Relaxed structures from a DFT study of these cases:
- RuO4 adsorbed on a full inhibitor layer of acetic acid (bound by AcOH → C2H3O2* + ½ H2; 5.6 per nm²) on bare TiN(100)
- the reaction [C2H2O2]H* + RuO4 → [C2H2O2]ORuO2(OH)* at a full inhibitor layer of acetic acid (bound by AcOH → C2H3O2* + ½ H2; 5.6 per nm²) on bare TiN(100)
- RuO4 adsorbed on a full inhibitor layer of acetic acid (bound by AcOH → C2H3O2* + ½ H2; 5.6 per nm²), less one molecule per cell, on bare TiN(100)
- the reaction RuO4 → RuO3* + O* at a full inhibitor layer of acetic acid (bound by AcOH → C2H3O2* + ½ H2; 5.6 per nm²), less one molecule per cell, on bare TiN(100)

They can include metastable forms and reference structures, such as a clean host or a free molecule. Learned potentials proposed many of the starting structures, and made any amorphous part.

A slab (C20H30N80O24RuTi80), relaxed in r2SCAN+rVV10 with the first 80 atoms held:
235
Lattice="13.3585 0 0 0 13.3585 0 0 0 25" pbc="T T F"
N 0 0 6
N 6.679 0 6
Ti 4.676 0.668 6
Ti 11.355 0.668 6
N 2.672 1.336 6
N 9.351 1.336 6
Ti 0.668 2.004 6
Ti 7.347 2.004 6
N 5.343 2.672 6
N 12.023 2.672 6
Ti 3.34 3.34 6
Ti 10.019 3.34 6
N 1.336 4.008 6
N 8.015 4.008 6
Ti 6.011 4.676 6
Ti 12.691 4.676 6
N 4.008 5.343 6
N 10.687 5.343 6
Ti 2.004 6.011 6
Ti 8.683 6.011 6
N 0 6.679 6
N 6.679 6.679 6
Ti 4.676 7.347 6
Ti 11.355 7.347 6
N 2.672 8.015 6
N 9.351 8.015 6
Ti 0.668 8.683 6
Ti 7.347 8.683 6
N 5.343 9.351 6
N 12.023 9.351 6
Ti 3.34 10.019 6
Ti 10.019 10.019 6
N 1.336 10.687 6
N 8.015 10.687 6
Ti 6.011 11.355 6
Ti 12.691 11.355 6
N 4.008 12.023 6
N 10.687 12.023 6
Ti 2.004 12.691 6
Ti 8.683 12.691 6
Ti 0 0 8.112
Ti 6.679 0 8.112
N 4.676 0.668 8.112
N 11.355 0.668 8.112
Ti 2.672 1.336 8.112
Ti 9.351 1.336 8.112
N 0.668 2.004 8.112
N 7.347 2.004 8.112
Ti 5.343 2.672 8.112
Ti 12.023 2.672 8.112
N 3.34 3.34 8.112
N 10.019 3.34 8.112
Ti 1.336 4.008 8.112
Ti 8.015 4.008 8.112
N 6.011 4.676 8.112
N 12.691 4.676 8.112
Ti 4.008 5.343 8.112
Ti 10.687 5.343 8.112
N 2.004 6.011 8.112
N 8.683 6.011 8.112
Ti 0 6.679 8.112
Ti 6.679 6.679 8.112
N 4.676 7.347 8.112
N 11.355 7.347 8.112
Ti 2.672 8.015 8.112
Ti 9.351 8.015 8.112
N 0.668 8.683 8.112
N 7.347 8.683 8.112
Ti 5.343 9.351 8.112
Ti 12.023 9.351 8.112
N 3.34 10.019 8.112
N 10.019 10.019 8.112
Ti 1.336 10.687 8.112
Ti 8.015 10.687 8.112
N 6.011 11.355 8.112
N 12.691 11.355 8.112
Ti 4.008 12.023 8.112
Ti 10.687 12.023 8.112
N 2.004 12.691 8.112
N 8.683 12.691 8.112
Ti 4.677 0.673 10.223
Ti 11.355 0.665 10.225
Ti 0.66 2.007 10.225
Ti 7.358 1.996 10.22
Ti 3.34 3.345 10.22
Ti 10.021 3.339 10.229
Ti 6.012 4.675 10.208
Ti 12.691 4.673 10.24
Ti 1.999 6.012 10.227
Ti 8.679 6.004 10.223
Ti 11.363 7.345 10.227
Ti 4.666 7.357 10.223
Ti 0.668 8.69 10.227
Ti 7.345 8.676 10.225
Ti 3.342 10.024 10.234
Ti 10.013 10.011 10.219
Ti 6.011 11.353 10.218
Ti 12.692 11.355 10.216
Ti 2.012 12.699 10.22
Ti 8.682 12.686 10.229
N 0.003 0.001 10.254
N 2.671 1.344 10.255
N 9.355 1.331 10.26
N 5.348 2.672 10.251
N 12.02 2.672 10.265
N 1.334 4.008 10.261
N 8.016 4.002 10.255
N 4.006 5.349 10.251
N 10.688 5.343 10.258
N 0.002 6.68 10.262
N 6.674 6.679 10.255
N 2.667 8.02 10.261
N 9.351 8.006 10.256
N 5.342 9.353 10.26
N 12.021 9.352 10.255
N 1.34 10.693 10.256
N 8.014 10.683 10.256
N 4.01 12.026 10.257
N 10.684 12.018 10.253
N 6.681 13.356 10.256
N 6.011 4.674 12.233
N 6.012 11.354 12.245
N 12.691 11.356 12.245
N 11.368 0.632 12.288
N 4.668 0.706 12.284
N 0.645 1.992 12.292
N 7.365 1.972 12.285
N 3.37 3.358 12.289
N 10.005 3.36 12.301
N 2.014 5.991 12.29
N 8.65 5.992 12.302
N 4.656 7.379 12.282
N 11.381 7.361 12.286
N 7.357 8.643 12.289
N 0.654 8.72 12.296
N 9.991 9.996 12.278
N 2.035 12.717 12.282
Ti 9.358 1.323 12.385
Ti 2.679 1.36 12.368
Ti 5.355 2.677 12.364
Ti 12.016 2.669 12.394
Ti 1.332 4.004 12.38
Ti 8.01 4.001 12.375
N 12.691 4.673 12.367
Ti 4.006 5.343 12.36
Ti 10.681 5.339 12.363
Ti 0.007 6.684 12.38
Ti 6.668 6.666 12.373
Ti 2.662 8.035 12.379
Ti 9.338 7.99 12.363
Ti 5.344 9.358 12.383
Ti 12.021 9.366 12.368
N 3.343 10.031 12.368
Ti 1.342 10.703 12.37
Ti 8.015 10.673 12.372
Ti 4.012 12.039 12.372
Ti 10.679 12.009 12.365
N 8.68 12.678 12.358
Ti 0.002 13.35 12.365
Ti 6.687 13.351 12.37
O 9.706 1.437 14.378
O 2.553 1.689 14.39
O 11.711 2.44 14.387
O 5.678 2.829 14.368
O 1.537 3.693 14.379
O 7.689 3.82 14.366
O 4.29 5.541 14.352
O 10.587 5.698 14.378
O 6.289 6.555 14.374
O 0.316 6.871 14.388
O 9.583 7.712 14.394
O 2.331 7.862 14.386
O 5.718 9.48 14.392
O 11.827 9.683 14.382
O 7.742 10.444 14.365
O 1.223 11.053 14.376
O 10.803 11.679 14.368
O 4.307 12.264 14.378
O 0.207 13.055 14.374
O 6.335 13.226 14.372
C 5.215 6.186 14.937
C 10.274 6.8 14.921
C 10.749 1.851 14.967
C 2.083 2.714 14.967
C 6.697 3.298 14.96
C 1.332 7.353 14.972
C 6.783 9.866 14.96
C 11.247 10.653 14.959
C 0.802 12.098 14.952
C 5.289 12.819 14.954
H 11.492 7.927 16.195
H 9.892 4.887 16.303
C 10.844 7.049 16.304
H 4.489 7.549 16.319
C 10.839 1.653 16.445
C 4.987 6.575 16.358
C 6.952 9.607 16.424
C 11.058 10.569 16.443
C 1.066 12.23 16.421
C 5.188 13.027 16.434
C 2.209 2.807 16.457
C 6.735 3.25 16.452
C 1.366 7.276 16.468
H 7.552 8.696 16.528
H 2.037 12.724 16.518
H 4.545 0.539 16.593
H 11.471 6.201 16.591
H 10.235 9.874 16.64
H 10.265 0.775 16.737
H 11.88 1.566 16.748
H 3.087 3.423 16.672
H 1.722 6.278 16.736
H 7.641 2.727 16.765
H 5.849 2.76 16.848
H 4.319 5.871 16.849
H 2.351 1.825 16.903
H 10.41 2.532 16.938
H 1.336 3.302 16.879
H 6.823 4.263 16.853
H 5.92 6.673 16.908
H 0.368 7.394 16.883
H 2.052 8.013 16.879
H 5.995 9.453 16.915
H 11.948 10.161 16.921
H 7.508 10.42 16.888
H 1.136 11.252 16.892
H 10.807 11.543 16.855
H 4.713 12.169 16.908
H 0.312 12.85 16.9
H 6.164 13.228 16.868
O 9.576 4.59 17.171
O 9.863 7.361 17.27
Ru 9.127 5.989 18.375
O 7.425 6.112 18.371
O 10.069 5.909 19.774

A slab (C20H30N80O24RuTi80, net moment 0.6 μB), relaxed in r2SCAN+rVV10 with the first 80 atoms held:
235
Lattice="13.3585 0 0 0 13.3585 0 0 0 25" pbc="T T F"
N 0 0 6
N 6.679 0 6
Ti 4.676 0.668 6
Ti 11.355 0.668 6
N 2.672 1.336 6
N 9.351 1.336 6
Ti 0.668 2.004 6
Ti 7.347 2.004 6
N 5.343 2.672 6
N 12.023 2.672 6
Ti 3.34 3.34 6
Ti 10.019 3.34 6
N 1.336 4.008 6
N 8.015 4.008 6
Ti 6.011 4.676 6
Ti 12.691 4.676 6
N 4.008 5.343 6
N 10.687 5.343 6
Ti 2.004 6.011 6
Ti 8.683 6.011 6
N 0 6.679 6
N 6.679 6.679 6
Ti 4.676 7.347 6
Ti 11.355 7.347 6
N 2.672 8.015 6
N 9.351 8.015 6
Ti 0.668 8.683 6
Ti 7.347 8.683 6
N 5.343 9.351 6
N 12.023 9.351 6
Ti 3.34 10.019 6
Ti 10.019 10.019 6
N 1.336 10.687 6
N 8.015 10.687 6
Ti 6.011 11.355 6
Ti 12.691 11.355 6
N 4.008 12.023 6
N 10.687 12.023 6
Ti 2.004 12.691 6
Ti 8.683 12.691 6
Ti 0 0 8.112
Ti 6.679 0 8.112
N 4.676 0.668 8.112
N 11.355 0.668 8.112
Ti 2.672 1.336 8.112
Ti 9.351 1.336 8.112
N 0.668 2.004 8.112
N 7.347 2.004 8.112
Ti 5.343 2.672 8.112
Ti 12.023 2.672 8.112
N 3.34 3.34 8.112
N 10.019 3.34 8.112
Ti 1.336 4.008 8.112
Ti 8.015 4.008 8.112
N 6.011 4.676 8.112
N 12.691 4.676 8.112
Ti 4.008 5.343 8.112
Ti 10.687 5.343 8.112
N 2.004 6.011 8.112
N 8.683 6.011 8.112
Ti 0 6.679 8.112
Ti 6.679 6.679 8.112
N 4.676 7.347 8.112
N 11.355 7.347 8.112
Ti 2.672 8.015 8.112
Ti 9.351 8.015 8.112
N 0.668 8.683 8.112
N 7.347 8.683 8.112
Ti 5.343 9.351 8.112
Ti 12.023 9.351 8.112
N 3.34 10.019 8.112
N 10.019 10.019 8.112
Ti 1.336 10.687 8.112
Ti 8.015 10.687 8.112
N 6.011 11.355 8.112
N 12.691 11.355 8.112
Ti 4.008 12.023 8.112
Ti 10.687 12.023 8.112
N 2.004 12.691 8.112
N 8.683 12.691 8.112
Ti 4.677 0.672 10.221
Ti 11.354 0.664 10.227
Ti 0.66 2.008 10.225
Ti 7.358 1.995 10.223
N 5.348 2.672 10.249
Ti 3.34 3.345 10.219
Ti 10.022 3.339 10.23
Ti 6.012 4.676 10.208
Ti 12.691 4.675 10.24
Ti 2 6.012 10.227
Ti 8.681 6.003 10.223
Ti 11.363 7.344 10.226
Ti 4.667 7.357 10.221
Ti 0.669 8.689 10.227
Ti 7.345 8.676 10.223
Ti 3.341 10.023 10.232
Ti 10.012 10.011 10.219
Ti 6.012 11.353 10.217
Ti 12.69 11.355 10.217
Ti 2.01 12.699 10.219
Ti 8.683 12.687 10.232
N 0.002 0.001 10.255
N 2.671 1.344 10.255
N 9.356 1.331 10.262
N 12.02 2.672 10.264
N 1.334 4.008 10.261
N 8.016 4.002 10.257
N 4.007 5.349 10.252
N 10.688 5.343 10.26
N 0.003 6.68 10.263
N 6.675 6.679 10.253
N 2.667 8.02 10.261
N 9.351 8.006 10.256
N 5.342 9.353 10.259
N 12.021 9.351 10.255
N 1.339 10.692 10.256
N 8.014 10.683 10.256
N 4.009 12.025 10.254
N 10.684 12.018 10.257
N 6.681 13.356 10.257
N 6.011 4.675 12.233
N 6.011 11.355 12.242
N 12.691 11.355 12.245
N 11.368 0.633 12.296
N 4.667 0.704 12.281
N 0.644 1.993 12.294
N 7.363 1.97 12.283
N 3.371 3.358 12.287
N 10.005 3.362 12.296
N 2.017 5.991 12.291
N 8.652 5.991 12.301
N 4.658 7.379 12.284
N 11.381 7.362 12.286
N 7.356 8.643 12.286
N 0.655 8.719 12.296
N 9.989 9.996 12.277
N 2.034 12.716 12.28
Ti 9.361 1.318 12.385
Ti 2.678 1.357 12.368
Ti 5.349 2.68 12.36
Ti 12.017 2.67 12.39
Ti 1.335 4.001 12.38
Ti 8.008 4.003 12.374
N 12.693 4.674 12.365
Ti 10.685 5.344 12.373
Ti 4.009 5.351 12.364
Ti 0.011 6.684 12.382
Ti 6.668 6.67 12.373
Ti 2.666 8.036 12.384
Ti 9.336 7.991 12.366
Ti 5.343 9.356 12.384
Ti 12.021 9.36 12.37
N 3.342 10.03 12.363
Ti 1.34 10.702 12.371
Ti 8.015 10.675 12.375
Ti 4.01 12.037 12.366
Ti 10.681 12.007 12.375
N 8.681 12.679 12.364
Ti 0 13.352 12.367
Ti 6.681 13.352 12.373
O 9.685 1.491 14.387
O 2.563 1.688 14.383
O 11.688 2.501 14.382
O 5.686 2.785 14.358
O 1.553 3.695 14.381
O 7.7 3.767 14.381
O 4.327 5.509 14.362
O 10.58 5.71 14.375
O 6.336 6.506 14.364
O 0.334 6.851 14.39
O 9.545 7.709 14.389
O 2.345 7.849 14.377
O 5.713 9.485 14.378
O 11.833 9.664 14.369
O 7.731 10.458 14.357
O 1.224 11.055 14.374
O 10.817 11.663 14.37
O 4.295 12.247 14.365
O 0.214 13.059 14.372
O 6.323 13.209 14.383
C 6.759 3.128 14.943
C 10.213 6.787 14.933
C 0.813 12.105 14.95
C 10.678 2.017 14.974
C 2.11 2.721 14.964
C 5.328 6.014 14.956
C 1.364 7.309 14.969
C 6.765 9.893 14.956
C 11.276 10.641 14.96
C 5.284 12.773 14.957
H 11.597 7.633 16.22
H 7.498 1.765 16.324
C 6.942 2.707 16.362
C 2.288 2.811 16.448
H 8.928 5.418 16.409
C 5.333 6.033 16.448
C 10.707 6.996 16.35
C 6.908 9.673 16.423
C 11.141 10.564 16.445
C 1.097 12.247 16.413
C 5.189 12.9 16.447
C 10.641 2.106 16.466
C 1.458 7.174 16.456
H 2.078 12.725 16.491
H 3.315 3.14 16.632
H 7.542 8.792 16.561
H 4.577 0.423 16.661
H 10.12 3.03 16.74
H 11.051 6.037 16.75
H 2.128 6.334 16.662
H 10.332 9.862 16.676
H 5.981 2.522 16.837
H 6.293 5.674 16.823
H 5.243 7.067 16.788
H 10.084 1.27 16.884
H 2.16 1.834 16.911
H 11.65 2.15 16.87
H 7.53 3.437 16.917
H 1.603 3.537 16.878
H 4.512 5.444 16.851
H 0.488 6.965 16.899
H 1.909 8.066 16.888
H 5.949 9.484 16.897
H 12.048 10.153 16.887
H 7.422 10.513 16.887
H 1.158 11.274 16.895
H 10.906 11.539 16.865
H 4.684 12.03 16.866
H 0.358 12.885 16.894
H 6.169 13.037 16.896
O 9.823 7.677 17.204
O 8.65 5.207 17.312
Ru 8.803 6.693 18.505
O 7.253 7.387 18.662
O 9.814 6.378 19.824

A slab (C18H27N80O22RuTi80), relaxed in r2SCAN+rVV10 with the first 80 atoms held:
228
Lattice="13.3585 0 0 0 13.3585 0 0 0 22.5" pbc="T T F"
N 0 0 6
N 6.679 0 6
Ti 4.676 0.668 6
Ti 11.355 0.668 6
N 2.672 1.336 6
N 9.351 1.336 6
Ti 0.668 2.004 6
Ti 7.347 2.004 6
N 5.343 2.672 6
N 12.023 2.672 6
Ti 3.34 3.34 6
Ti 10.019 3.34 6
N 1.336 4.008 6
N 8.015 4.008 6
Ti 6.011 4.676 6
Ti 12.691 4.676 6
N 4.008 5.343 6
N 10.687 5.343 6
Ti 2.004 6.011 6
Ti 8.683 6.011 6
N 0 6.679 6
N 6.679 6.679 6
Ti 4.676 7.347 6
Ti 11.355 7.347 6
N 2.672 8.015 6
N 9.351 8.015 6
Ti 0.668 8.683 6
Ti 7.347 8.683 6
N 5.343 9.351 6
N 12.023 9.351 6
Ti 3.34 10.019 6
Ti 10.019 10.019 6
N 1.336 10.687 6
N 8.015 10.687 6
Ti 6.011 11.355 6
Ti 12.691 11.355 6
N 4.008 12.023 6
N 10.687 12.023 6
Ti 2.004 12.691 6
Ti 8.683 12.691 6
Ti 0 0 8.112
Ti 6.679 0 8.112
N 4.676 0.668 8.112
N 11.355 0.668 8.112
Ti 2.672 1.336 8.112
Ti 9.351 1.336 8.112
N 0.668 2.004 8.112
N 7.347 2.004 8.112
Ti 5.343 2.672 8.112
Ti 12.023 2.672 8.112
N 3.34 3.34 8.112
N 10.019 3.34 8.112
Ti 1.336 4.008 8.112
Ti 8.015 4.008 8.112
N 6.011 4.676 8.112
N 12.691 4.676 8.112
Ti 4.008 5.343 8.112
Ti 10.687 5.343 8.112
N 2.004 6.011 8.112
N 8.683 6.011 8.112
Ti 0 6.679 8.112
Ti 6.679 6.679 8.112
N 4.676 7.347 8.112
N 11.355 7.347 8.112
Ti 2.672 8.015 8.112
Ti 9.351 8.015 8.112
N 0.668 8.683 8.112
N 7.347 8.683 8.112
Ti 5.343 9.351 8.112
Ti 12.023 9.351 8.112
N 3.34 10.019 8.112
N 10.019 10.019 8.112
Ti 1.336 10.687 8.112
Ti 8.015 10.687 8.112
N 6.011 11.355 8.112
N 12.691 11.355 8.112
Ti 4.008 12.023 8.112
Ti 10.687 12.023 8.112
N 2.004 12.691 8.112
N 8.683 12.691 8.112
Ti 4.678 0.677 10.221
Ti 11.342 0.682 10.234
Ti 0.646 2.009 10.226
Ti 7.373 1.991 10.224
Ti 3.339 3.343 10.219
Ti 10.034 3.32 10.237
Ti 6.009 4.673 10.207
Ti 12.684 4.665 10.234
Ti 1.999 6.014 10.227
Ti 8.686 6.001 10.221
N 6.676 6.677 10.249
Ti 11.364 7.346 10.223
Ti 4.665 7.357 10.22
Ti 0.668 8.691 10.224
Ti 7.346 8.674 10.219
Ti 3.338 10.023 10.233
Ti 10.009 10.007 10.217
Ti 6.012 11.353 10.216
Ti 12.687 11.359 10.219
Ti 2.014 12.7 10.217
Ti 8.688 12.698 10.228
N 13.356 0.001 10.259
N 2.668 1.345 10.259
N 9.355 1.331 10.26
N 5.352 2.671 10.254
N 12.02 2.672 10.261
N 1.335 4.009 10.259
N 8.021 4.001 10.257
N 4.006 5.348 10.251
N 10.688 5.34 10.266
N 0.002 6.677 10.265
N 2.667 8.02 10.258
N 9.352 8.005 10.254
N 5.342 9.353 10.254
N 12.02 9.352 10.254
N 1.337 10.694 10.255
N 8.014 10.687 10.257
N 4.01 12.026 10.254
N 10.683 12.02 10.261
N 6.68 13.356 10.256
N 6.011 4.675 12.233
N 6.01 11.352 12.243
N 12.687 11.357 12.244
N 11.366 0.629 12.293
N 4.664 0.706 12.284
N 0.649 1.992 12.275
N 7.362 1.969 12.275
N 3.374 3.358 12.291
N 10.008 3.361 12.295
N 12.696 4.684 12.346
N 2.018 5.992 12.294
N 8.654 5.989 12.288
N 4.658 7.378 12.282
N 11.38 7.36 12.288
N 7.355 8.647 12.283
N 0.655 8.718 12.291
N 9.986 9.992 12.276
N 2.034 12.714 12.275
N 8.675 12.672 12.344
Ti 2.688 1.358 12.375
Ti 5.348 2.684 12.366
Ti 1.345 4.012 12.37
Ti 8.012 4.004 12.367
Ti 4.013 5.352 12.358
Ti 10.691 5.35 12.387
Ti 0.01 6.69 12.385
Ti 6.668 6.671 12.354
Ti 2.664 8.033 12.375
Ti 9.343 7.99 12.37
Ti 5.339 9.356 12.367
Ti 12.02 9.359 12.368
N 3.341 10.03 12.363
Ti 1.342 10.703 12.371
Ti 8.007 10.661 12.368
Ti 4.008 12.033 12.365
Ti 10.677 12.003 12.376
Ti 6.677 13.348 12.364
Ti 0.004 13.352 12.372
Ti 9.35 1.314 12.611
Ti 12.027 2.673 12.602
O 9.543 1.402 14.382
O 2.482 1.663 14.382
O 11.863 2.542 14.373
O 5.696 2.799 14.37
O 1.492 3.678 14.367
O 7.686 3.828 14.352
O 4.323 5.541 14.367
O 10.517 5.683 14.361
O 6.332 6.545 14.368
O 0.33 6.867 14.382
O 9.472 7.668 14.385
O 2.344 7.861 14.384
O 5.689 9.487 14.38
O 11.82 9.652 14.373
O 7.717 10.453 14.371
O 1.206 11.039 14.372
O 10.79 11.643 14.355
O 4.291 12.259 14.37
O 0.215 13.049 14.356
O 6.319 13.224 14.374
C 6.738 3.237 14.945
C 5.296 6.106 14.947
C 5.266 12.823 14.948
C 1.884 2.628 14.952
C 9.992 6.665 14.963
C 1.347 7.344 14.966
C 6.731 9.914 14.955
C 11.234 10.619 14.95
C 0.761 12.073 14.951
Ru 10.726 1.946 15.753
C 1.57 2.489 16.408
C 6.875 3.014 16.417
C 5.196 6.298 16.43
C 6.824 9.745 16.442
C 11.023 10.544 16.428
C 0.908 12.17 16.436
C 5.143 13.062 16.423
H 4.665 0.68 16.544
H 0.648 1.9 16.476
H 7.362 2.042 16.542
C 10.028 6.632 16.457
C 1.387 7.251 16.461
O 11.423 0.632 16.596
H 4.716 7.267 16.593
H 7.312 8.783 16.625
H 10.025 10.123 16.583
H 1.823 12.737 16.629
O 10.077 3.239 16.659
H 1.837 6.287 16.715
H 9.896 5.607 16.802
H 11.023 6.961 16.768
H 2.358 1.947 16.929
H 5.899 2.979 16.897
H 1.388 3.46 16.861
H 7.529 3.759 16.864
H 4.574 5.526 16.879
H 6.185 6.32 16.885
H 0.381 7.273 16.873
H 9.289 7.308 16.881
H 2.005 8.044 16.877
H 5.834 9.719 16.891
H 11.752 9.884 16.893
H 7.437 10.531 16.88
H 1.013 11.182 16.878
H 11.043 11.545 16.857
H 4.508 12.308 16.883
H 0.067 12.72 16.859
H 6.123 13.1 16.895

A slab (C18H27N80O22RuTi80, net moment 1 μB), relaxed in r2SCAN+rVV10 with the first 80 atoms held:
228
Lattice="13.3585 0 0 0 13.3585 0 0 0 22.5" pbc="T T F"
N 0 0 6
N 6.679 0 6
Ti 4.676 0.668 6
Ti 11.355 0.668 6
N 2.672 1.336 6
N 9.351 1.336 6
Ti 0.668 2.004 6
Ti 7.347 2.004 6
N 5.343 2.672 6
N 12.023 2.672 6
Ti 3.34 3.34 6
Ti 10.019 3.34 6
N 1.336 4.008 6
N 8.015 4.008 6
Ti 6.011 4.676 6
Ti 12.691 4.676 6
N 4.008 5.343 6
N 10.687 5.343 6
Ti 2.004 6.011 6
Ti 8.683 6.011 6
N 0 6.679 6
N 6.679 6.679 6
Ti 4.676 7.347 6
Ti 11.355 7.347 6
N 2.672 8.015 6
N 9.351 8.015 6
Ti 0.668 8.683 6
Ti 7.347 8.683 6
N 5.343 9.351 6
N 12.023 9.351 6
Ti 3.34 10.019 6
Ti 10.019 10.019 6
N 1.336 10.687 6
N 8.015 10.687 6
Ti 6.011 11.355 6
Ti 12.691 11.355 6
N 4.008 12.023 6
N 10.687 12.023 6
Ti 2.004 12.691 6
Ti 8.683 12.691 6
Ti 0 0 8.112
Ti 6.679 0 8.112
N 4.676 0.668 8.112
N 11.355 0.668 8.112
Ti 2.672 1.336 8.112
Ti 9.351 1.336 8.112
N 0.668 2.004 8.112
N 7.347 2.004 8.112
Ti 5.343 2.672 8.112
Ti 12.023 2.672 8.112
N 3.34 3.34 8.112
N 10.019 3.34 8.112
Ti 1.336 4.008 8.112
Ti 8.015 4.008 8.112
N 6.011 4.676 8.112
N 12.691 4.676 8.112
Ti 4.008 5.343 8.112
Ti 10.687 5.343 8.112
N 2.004 6.011 8.112
N 8.683 6.011 8.112
Ti 0 6.679 8.112
Ti 6.679 6.679 8.112
N 4.676 7.347 8.112
N 11.355 7.347 8.112
Ti 2.672 8.015 8.112
Ti 9.351 8.015 8.112
N 0.668 8.683 8.112
N 7.347 8.683 8.112
Ti 5.343 9.351 8.112
Ti 12.023 9.351 8.112
N 3.34 10.019 8.112
N 10.019 10.019 8.112
Ti 1.336 10.687 8.112
Ti 8.015 10.687 8.112
N 6.011 11.355 8.112
N 12.691 11.355 8.112
Ti 4.008 12.023 8.112
Ti 10.687 12.023 8.112
N 2.004 12.691 8.112
N 8.683 12.691 8.112
Ti 4.678 0.677 10.221
Ti 11.341 0.685 10.234
Ti 0.645 2.009 10.227
Ti 7.374 1.991 10.225
Ti 3.339 3.343 10.219
Ti 10.035 3.318 10.236
Ti 6.009 4.673 10.207
Ti 12.684 4.664 10.234
Ti 1.999 6.014 10.227
Ti 8.687 6.001 10.221
N 6.676 6.677 10.248
Ti 11.365 7.347 10.223
Ti 4.666 7.357 10.22
Ti 0.668 8.692 10.224
Ti 7.346 8.674 10.219
Ti 3.338 10.023 10.232
Ti 10.009 10.007 10.217
Ti 6.012 11.353 10.216
Ti 12.687 11.359 10.219
Ti 2.014 12.7 10.217
Ti 8.689 12.699 10.227
N 13.356 0.001 10.259
N 2.667 1.345 10.26
N 9.356 1.331 10.256
N 5.352 2.671 10.255
N 12.02 2.672 10.258
N 1.335 4.009 10.26
N 8.021 4.001 10.257
N 4.006 5.348 10.251
N 10.688 5.339 10.266
N 0.002 6.676 10.265
N 2.667 8.02 10.258
N 9.352 8.005 10.254
N 5.342 9.353 10.254
N 12.02 9.353 10.254
N 1.337 10.694 10.255
N 8.014 10.687 10.258
N 4.01 12.026 10.254
N 10.684 12.021 10.26
N 6.68 13.356 10.256
N 6.011 4.675 12.233
N 6.01 11.353 12.244
N 12.688 11.357 12.244
N 11.365 0.63 12.293
N 4.665 0.707 12.285
N 0.647 1.992 12.274
N 7.363 1.969 12.275
N 3.374 3.358 12.292
N 10.009 3.361 12.295
N 12.695 4.684 12.345
N 2.017 5.992 12.294
N 8.654 5.989 12.288
N 4.658 7.378 12.282
N 11.38 7.361 12.289
N 7.355 8.646 12.283
N 0.655 8.718 12.292
N 9.986 9.992 12.277
N 2.034 12.714 12.275
N 8.676 12.672 12.343
Ti 2.688 1.358 12.376
Ti 5.348 2.685 12.368
Ti 1.345 4.013 12.371
Ti 8.012 4.005 12.367
Ti 4.013 5.352 12.358
Ti 10.691 5.351 12.386
Ti 0.01 6.691 12.386
Ti 6.668 6.672 12.354
Ti 2.664 8.033 12.375
Ti 9.344 7.989 12.371
Ti 5.339 9.357 12.367
Ti 12.019 9.36 12.369
N 3.341 10.03 12.364
Ti 1.342 10.703 12.372
Ti 8.008 10.661 12.369
Ti 4.008 12.033 12.365
Ti 10.678 12.003 12.375
Ti 6.677 13.349 12.364
Ti 0.004 13.351 12.371
Ti 9.351 1.313 12.642
Ti 12.027 2.674 12.631
O 7.689 3.829 14.35
O 9.545 1.4 14.391
O 2.479 1.663 14.382
O 11.861 2.545 14.379
O 5.699 2.798 14.37
O 1.492 3.678 14.366
O 4.324 5.54 14.366
O 10.515 5.679 14.358
O 6.332 6.545 14.368
O 0.33 6.868 14.382
O 9.471 7.664 14.387
O 2.343 7.863 14.384
O 5.69 9.487 14.38
O 11.82 9.655 14.374
O 7.717 10.452 14.371
O 1.205 11.041 14.372
O 10.791 11.646 14.353
O 4.292 12.259 14.369
O 0.212 13.05 14.353
O 6.319 13.224 14.373
C 6.743 3.236 14.945
C 5.297 6.104 14.947
C 5.267 12.823 14.948
C 1.881 2.627 14.953
C 9.988 6.659 14.963
C 1.345 7.348 14.967
C 6.732 9.913 14.955
C 11.236 10.623 14.95
C 0.759 12.075 14.951
Ru 10.73 1.942 15.789
C 1.563 2.489 16.407
C 6.884 3.008 16.415
C 5.199 6.293 16.43
C 6.825 9.745 16.442
C 11.027 10.553 16.428
C 0.904 12.176 16.435
C 5.145 13.062 16.423
H 4.664 0.678 16.544
H 0.627 1.923 16.473
H 7.369 2.035 16.535
C 10.016 6.617 16.456
C 1.382 7.263 16.462
O 11.437 0.635 16.647
H 4.721 7.262 16.597
H 7.315 8.784 16.625
H 10.035 10.118 16.585
H 1.816 12.749 16.627
O 10.087 3.225 16.722
H 1.843 6.307 16.723
H 9.887 5.588 16.794
H 11.01 6.946 16.774
H 2.337 1.927 16.926
H 5.91 2.976 16.899
H 1.404 3.463 16.863
H 7.545 3.747 16.861
H 4.575 5.521 16.877
H 6.188 6.311 16.885
H 0.375 7.276 16.871
H 9.274 7.288 16.882
H 1.99 8.066 16.875
H 5.835 9.717 16.892
H 11.765 9.904 16.895
H 7.437 10.531 16.88
H 1.015 11.19 16.879
H 11.036 11.556 16.853
H 4.512 12.306 16.884
H 0.06 12.724 16.854
H 6.125 13.103 16.893
